* Ga6NP5 in C222, neutral O interstitial, 24-atom cell, from the pure elements: SCAN+rVV10 (remark: doubtful: it includes the strain energy of another functional's geometry) formation energy -1.57 eV
* RuV$_{2}$ in I4/mmm, B$_\text{i}^{×}$ center, Ru-rich case, periodic cell with 27 atoms: DFT-HSE06 (remark: doubtful: it includes the strain energy of another functional's geometry) formation energy 1.66 eV
* potassium bichromate (K$_{2}$Cr$_{2}$O$_{7}$) in C2/c, V$_\text{Cr}^{×}$ center, vs. pure elements, 44 atoms/cell: DFT-PBEsol (remark: doubtful: the cell isn't fully relaxed) formation energy 14.44 eV
* GaBa$_{2}$AsO in P-1, V$_\text{Ga}^{×}$ center, vs. pure elements, 30 atoms/cell: vdW-DF2 (remark: doubtful: it includes the strain energy of another functional's geometry) formation energy 1.02 eV